First-principles data

Within EAM (force field), CoPd<sub>3</sub>Ni<sub>4</sub> (I4/mmm) is found to have an atomic volume of 12.6 Å^3/atom.

Within hybrid DFT (HSE06), a CsRbTlSb(100) slab (Imm2) (6.9 Å thick) (remark: doubtful: it includes the strain energy of another functional's geometry) is found to have a γ<sub>surf</sub> of 0.27 J/m2.

Within DFT (PBEsol), GeScGaTe<sub>4</sub> (I-4) is found to have a c<sub>11</sub> of 33.79 GPa, a c<sub>12</sub> of 19.73 GPa, a c<sub>13</sub> of 19.90 GPa, a c<sub>33</sub> of 24.69 GPa, a c<sub>44</sub> of 6.16 GPa and a frequency of the highest optical mode at Γ in the computed cell of 239.0 cm-1.

Within HSE12s, Nb9Pd26Au (I4/mmm) is found to have a DOS within ~0.4 eV of E<sub>F</sub> of 0.392 states/eV per atom.

a MnSn(10-10) slab (P6/mmm) (16.9 Å thick) was studied in DFT (r2SCAN), where its average nearest-neighbor distance equals 2.695 Å, its z<sub>max</sub> − z<sub>min</sub> of the slab's atomic positions equals 16.02 Å and its minimum interatomic distance equals 2.602 Å.

Sn substituting for Sb in Pt4Pd3Sb (C2/m) (1 in 4) was studied in DFT (PBEsol) (remark: doubtful: the k-mesh, or the interpolation on it, may be too coarse), where its DOS within ~0.4 eV of E<sub>F</sub> equals 0.991 states/eV per atom.

Within DFT (LDA), Ga<sub>Hg</sub> in HgGeSe (P3m1) (with 11.1% gallium) is found to have a DOS within ~0.4 eV of E<sub>F</sub> of 0.248 states/eV per atom.

Within DFT (r2SCAN), the (100) surface of MgPb4Se5 (C2/m) (12.2 Å film) is found to have an E<sub>vac</sub> − E<sub>CBM</sub> of 3.29 eV.

The (11-20) surface of NiCuSb2 (P-3m1) (14.2 Å film) was studied in DFT (PBEsol), where its γ<sub>surf</sub> equals 0.97 J/m2.

Within DFT (PBEsol), a Ru<sub>3</sub>Ir(11-20) slab (P-6m2) (5.4 Å thick) is found to have a workfunction of 4.70 eV.

Au<sub>4</sub>SiGeO<sub>6</sub> (P1) was studied in PBEsol+D3(BJ) (remark: doubtful: it includes the strain energy of another functional's geometry), where its E<sub>form</sub> equals -0.82 eV/atom.

Within MACE-MPA-0 (machine-learned potential), Ti<sub>6</sub>CON (P4<sub>2</sub>nm) is found to have an incompressibility of 204 GPa.